LAK on r2SCAN geometries gives Zn-doped SiGe (F-43m, 6.25% of Si sites substituted, 1.5×10²¹ cm⁻³) (ordered alloy phase, periodic dopants in the neutral charge state, undoped r2SCAN lattice vectors, spin-orbit effects omitted) (remark: not checked against measurements) a valence-band shift ΔEv relative to the undoped crystal, aligned at the host cores of 0.442 eV, a remaining spectral weight at the top of the valence band of 80 %, a fraction of the valence band edge state on zinc of 8.5 %, a CBM shift upon doping, with host-core alignment of 0.169 eV, a remaining spectral weight at the bottom of the conduction band of 97 % and a zinc character of the conduction band edge of 1.8 %.
TASK on r2SCAN geometries gives InP (F-43m) with Y on 3.12% of the In sites (6.1×10²⁰ cm⁻³) (periodic array of neutral dopants, at the undoped r2SCAN+rVV10 lattice, no spin-orbit coupling) (remark: not checked against measurements) a valence-band shift ΔEv relative to the undoped crystal, aligned at the host cores of -0.061 eV, a remaining spectral weight at the top of the valence band of 97 %, a fraction of the valence band edge state on yttrium of 1.8 %, a CBM shift upon doping, with host-core alignment of 0.046 eV, a remaining spectral weight at the bottom of the conduction band of 93 % and an yttrium character of the conduction band edge of 0.1 %.